Computed values

| crystal | space group | case | method | density of states within about 0.4 eV of the Fermi level [states/eV per atom] |
|---|---|---|---|---|
| Nb4Pd5 | I4/mmm | neutral Pd vacancy (next to 6 Nb and 6 Pd), 27-atom cell | r2SCAN | 0.781 |
| MgNi3 | P-4m2 | neutral Mg-on-Ni antisite (16-fold site), 24-atom cell | optB88-vdW | 0.936 |